First-principles data

compound & space group & method & remark & net spin moment [μB per atom] \\
\hline
In$_{2}$MoO$_{6}$ & P2$_{1}$2$_{1}$2$_{1}$ & r²SCAN & - & 0.00 \\
MnNBr & Pmmn & r2SCAN+rVV10 & the magnetic order is undecided & 1.00 \\
Ni3(PO4)2 & R-3m & r2SCANh & - & 0.00 \\
TiNi$_{6}$Si & Fm$\bar{3}$m & r²SCAN & - & 0.00 \\
SrHgSn & P3m1 & r2SCAN+rVV10 & - & 0.00 \\
Sr3VO5 & I4/mcm & r2SCAN+U & the magnetic order is undecided & 0.11 \\
Fe$_{3}$Ni$_{3}$Sb$_{4}$ & C2/m & r2SCAN+rVV10 & the magnetic order is undecided & 0.77 \\
GeS2 & I-42d & r²SCAN & - & 0.00 \\
Au2MoO4(CO2) & I4/mcm & r2SCAN+rVV10 & - & 0.00 \\
Sc$_{2}$GaB$_{2}$ & Pmm2 & r²SCAN & - & 0.00 \\
Ca$_{3}$RuCu$_{2}$ & P6$_{3}$/mcm & r²SCAN & - & 0.00 \\
ZrSn$_{2}$S$_{4}$ & C2/m & r2SCAN+rVV10 & - & 0.00 \\
SrBeSi$_{5}$ & P2$_{1}$/c & r²SCAN & - & 0.00 \\
ZnHfN & P4/nmm & r²SCAN & - & 0.00 \\
CrVO3 & R-3 & r2SCAN+U & - & 0.00 \\
Rb2CrSe2 & Immm & r2SCAN+rVV10 & - & 0.00 \\
MgNiFeSnSe$_{4}$ & Pmma & r2SCAN+rVV10 & - & 0.00 \\
YZr$_{2}$Te$_{3}$ & Imm2 & r2SCAN+rVV10 & the magnetic order is undecided & 0.01 \\
Sm2MnCo3Si4 & P-4m2 & r²SCAN & 4f moments left out & 0.22 \\
Mg2Cr2S5 & C2/m & r2SCAN+rVV10 & the magnetic order is undecided & 0.58 \\
CuNiCoFeO$_{4}$ & P2$_{1}$/m & r2SCAN+U & - & 0.25 \\
La$_{2}$AlWN$_{5}$ & P2$_{1}$/m & r²SCAN & - & 0.00 \\
Sc$_{2}$BC$_{2}$F & Pnma & r²SCAN & - & 0.00 \\
NiInC & P4$_{2}$/mmc & r²SCAN & - & 0.00 \\